GGA-PBEsol predicts that the band of the antisymmetric Hf-O stretch of O bonded to three Hf (mixed with the bend of OH bonded to two Hf; the highest in wavenumber of 3 such; one mode per cell) at the reacting site after the step O-H* + O-HfCl3* → (O)2HfCl2* + HCl (earlier: HfCl4 binds at O-H and loses Cl as HCl; one surface proton had also moved) on hydroxylated monoclinic HfO2(001) slab carrying 7.6 bridging OH groups per square nanometer (simulation cell of 1.1 nm²) (remark: such values missed their lab check in r2SCAN+rVV10; the product may have lower forms) has a ν̃_harm of 733 1/cm. HSE06 at r²SCAN's lattice predicts that a defect pair of C on the Al site and Cl on the O site in corundum (Al2O3) (charge +1, C1 symmetry, local vibrational mode: the highest of 3, mainly a stretch of O-C) (remark: its lab check passed, but had no case like this) has a ν_harm of 1217 1/cm. r²SCAN+rVV10 predicts that the band of the rock of CH3 bonded to Si (mixed with the antisymmetric Si-C stretch of CH3 bonded to Si; motion of the slab's own bonds; the 2nd highest in wavenumber of 3 such; 5 modes per cell) at the reacting site after the step O-H* + HfCl4 → O-HfCl3* + HCl on α-cristobalite SiO2(101) with OSi(CH3)3 and OH surface densities of 2.4 and 2.4 nm⁻², respectively (simulation cell of 1.6 nm²) (remark: such values missed their lab check in r2SCAN+rVV10; one of several forms of this termination; the product may have lower forms; less sure, as it couples to atoms that were held) has a mean harmonic wavenumber weighted by IR intensity of 795 1/cm and a harmonic frequency with H replaced by D of 679 1/cm. r²SCAN+rVV10 gives the band of the bend of CH bonded to two C and W (mixed with the C-C stretch of CH bonded to two C and W; the 4th highest in wavenumber of 7 such; 2 modes per cell) at the reacting site after the step aniline → NHPh* + H* (aniline dissociates at a bond to H) on pristine W(110) (simulation cell of 1.1 nm²) (remark: such values missed their lab check in r2SCAN+rVV10; the product may have lower forms) a mean harmonic wavenumber weighted by IR intensity of 962 1/cm and a harmonic frequency with H replaced by D of 794 1/cm. GGA-PBEsol predicts that the band of the Si-H stretch of SiH bonded to three Si (2 modes per cell) at the reacting site after the step SiH2Cl2(g) → SiH2Cl* + Cl* (at two bonded surface atoms (bare Si and bare Ge)) on otherwise hydrogen-terminated Si(110) surface (simulation cell of 1.3 nm²) (remark: the product may have lower forms) has a mean harmonic wavenumber weighted by IR intensity of 2110 1/cm. r²SCAN predicts that a defect pair of the O self-interstitial and the O self-interstitial in hafnium zirconium oxide HfZrO4 (Pc) (polar orthorhombic phase, Hf and Zr in alternate (001) planes, charge 0, at a 3-fold site of O, C1 symmetry, local vibrational mode: the highest of 2, mainly a stretch of O-O) (remark: its lab check passed, but had no case like this; the structure may be metastable in r2SCAN) has a ν_harm of 942 1/cm, a harmonic frequency with ¹⁸O replacing ¹⁶O at both O sites of the defect of 921 1/cm and a harmonic wavenumber after ¹⁶O → ¹⁸O isotope substitution at an O site 1.45 Å from the defect O atom of 913 1/cm. r²SCAN gives a defect pair of Al on the Y site and an O vacancy in cubic Y2O3 (Ia-3) (charge 0, C1 symmetry, local vibrational mode: the only one found about its light atoms, mostly of atoms other than the defect's Al) (remark: its lab check passed, but had no case like this; may lie within the host's longitudinal optical band) a ν_harm of 626 1/cm. RPBE at r²SCAN's lattice predicts that a defect pair of Al on the La site and an O vacancy in hexagonal La2O3 (P-3m1) (charge +2, at a 6-fold site of O, 4-fold site of O and a 4-fold site of O, C1 symmetry, local vibrational mode: the 3rd highest of 4, mainly a stretch of O-Al) (remark: its lab check passed, but had no case like this) has a ν_harm of 616 1/cm. HSE06 at r²SCAN's lattice gives a defect pair of In on the Zn site and N on the Se site in sphalerite ZnSe (charge 0, C3v symmetry, local vibrational mode: the highest of 2, mainly a stretch of In-N) a harmonic wavenumber for a supercell of 64 lattice sites with single-k-point sampling of 556 1/cm. HSE06 at r²SCAN's lattice gives a defect pair of C on the As site and the H interstitial in cubic BAs (charge -1, C3v symmetry, local vibrational mode: the 3rd highest of 7 found about its light atoms, 2-fold degenerate) (remark: further local modes may be missing) a harmonic wavenumber for a supercell of 64 lattice sites with single-k-point sampling of 902 1/cm. RPBE at r²SCAN's lattice predicts that a defect pair of B on the In site and the H interstitial in zinc blende InP (F-43m) (charge -1, C3v symmetry, local vibrational mode: the 3rd highest of 7 found about its light atoms, 2-fold degenerate) (remark: the defect has a further local mode, which wasn't calculated) has a harmonic wavenumber for a supercell of 64 lattice sites with single-k-point sampling of 557 1/cm. rev-vdW-DF2 predicts that the band of the torsion of CH3 bonded to three Ru (one mode per cell) at the reacting site before the step Me* → CH2* + H* (earlier: Me is adsorbed alone) on pristine Ru(0001) (simulation cell of 1.0 nm²) (remark: such values missed their lab check in r2SCAN+rVV10) has a ν̃_harm of 469 1/cm. r²SCAN gives a defect pair of N on the S site and Nb on the Mo site in 2H-MoS2 (P63/mmc) (2H polytype, at the measured lattice, charge -1, Cs symmetry, local vibrational mode: the 4th highest of 4, mostly of atoms other than the defect's N, in a phonon gap) (remark: its lab check passed, but had no case like this) a ν_harm of 252 1/cm. rev-vdW-DF2 predicts that the band of the antisymmetric C-H stretch of CH3 bonded to Al (4 modes per cell) at the reacting site after the step O-H* + AlMe3 → O-AlMe2* + CH4 on a-InGaZnO4 terminated by OH at an areal density of 6.9 nm⁻² (simulation cell of 1.2 nm²) (remark: such values missed their lab check in r2SCAN+rVV10; one small patch, and a learned potential made the glass; the product may have lower forms) has a mean harmonic wavenumber weighted by IR intensity of 2977 1/cm. PBEsol at r²SCAN's lattice predicts that a defect pair of C on the O site and La on the Zr site in m-ZrO2 (charge +3, at a 3-fold site of O, C1 symmetry, local vibrational mode: the 2nd highest of 3, an asymmetric O-C-O stretch) (remark: its lab check passed, but had no case like this; the structure may be metastable in r2SCAN) has a ν_harm of 1207 1/cm. r²SCAN+rVV10 predicts that the band of the Si-O stretch of OH bonded to Si (mixed with the bend of OH bonded to Si; motion of the slab's own bonds; the higher in wavenumber of 2 such; 3 modes per cell) at the reacting site before the step O-H* + HfCl4 → O-HfCl3* + HCl on Si0.5Ge0.5(100), with OH on each dimer's Si and H on its Ge, on alternate sides of the row (1.2 nm² cell) (remark: one random arrangement of the alloy) has a mean harmonic wavenumber weighted by IR intensity of 882 1/cm and a harmonic frequency with H replaced by D of 746 1/cm. rev-vdW-DF2 gives the band of the rock of CH3 bonded to Ir (2 modes per cell) at the reacting site before the step Me* + H* → CH4 (earlier: CH4 dissociates at a bond to H) on bare Ir(111) (1.0 nm² cell) (remark: such values missed their lab check in r2SCAN+rVV10) a mean harmonic wavenumber weighted by IR intensity of 744 1/cm. r²SCAN predicts that a defect pair of B on the Al site and Ga on the Al site in wurtzite AlN (P63mc) (charge +1, C1 symmetry, local vibrational mode: the 2nd highest of 2) has a ν_harm of 954 1/cm and a harmonic LVM frequency for ¹⁰B instead of ¹¹B at the defect B site of 982 1/cm. r²SCAN+rVV10 predicts that the band of the rock of CH3 bonded to N (the highest in wavenumber of 3 such; one mode per cell) at the reacting site after the step SiMe3(NMe2) → SiMe3* + NMe2* on uncovered GaN(10-10) (simulation cell of 1.0 nm²) (remark: the product may have lower forms) has a ν̃_harm of 1260 1/cm. r²SCAN predicts that Nb on W's site next to O on Se's site in 2H-WSe2 (P63/mmc) (2H polytype, at the measured lattice, charge -1, Cs symmetry, local vibrational mode: the 4th highest of 5, mostly of atoms other than the defect's O) (remark: may lie within the host's longitudinal optical band) has a ν_harm of 321 1/cm. GGA-PBEsol predicts that the band of the C-O stretch of CO bonded to Ru (the higher in wavenumber of 2 such; one mode per cell) at the reacting site after the step Ru(dmbd)(CO)3 → Ru(dmbd)(CO)2* + CO (dmbd = 2,3-dimethylbutadiene) on β-Si3N4(0001) with 6.0 NH2 and 6.0 NH per nm² (1.5 nm² cell) (remark: such values missed their lab check in r2SCAN+rVV10; the product may have lower forms) has a ν̃_harm of 1973 1/cm. RPBE at r²SCAN's lattice predicts that a defect pair of C on the O site and Si on the Ga site in beta-Ga2O3 (charge 0, at a 3-fold site of O and a 4-fold site of Ga, C1 symmetry, local vibrational mode: the 2nd highest of 4) (remark: its lab check passed, but had no case like this; may lie within the host's longitudinal optical band) has a ν_harm of 834 1/cm. GGA-PBEsol gives the band of the Mo-O stretch of O bonded to Ge and Mo (one mode per cell) at the reacting site after the step MoO2Cl* → MoO2* + Cl* (earlier: MoO2Cl2 dissociates at its bond to Cl) on bare p(2x2) Ge(100) slab with buckled Ge–Ge dimers (simulation cell of 1.3 nm²) (remark: the product may have lower forms) a ν̃_harm of 650 1/cm. GGA-PBEsol predicts that the band of the Mo-O stretch of O bonded to Mo (one mode per cell) at the reacting site after the step MoO2Cl2 → MoO2Cl* + Cl* on bare monoclinic WO3 (001) slab (simulation cell of 1.1 nm²) (remark: such values missed their lab check in r2SCAN+rVV10; the product may have lower forms) has a ν̃_harm of 1016 1/cm. HSE06 at r²SCAN's lattice gives interstitial N in 3C-SiC (F-43m) (3C polytype, charge 0, C2v symmetry, local vibrational mode: the highest of 4, mainly a stretch of C-N) a ν_harm of 1348 1/cm. GGA-PBEsol gives a defect pair of C on the S site and a W vacancy in 2H-WS2 (P63/mmc) (2H polytype, at the measured lattice, charge 0, C1 symmetry, local vibrational mode: the 2nd highest of 6, mainly a stretch of S-C) a ν_harm of 739 1/cm.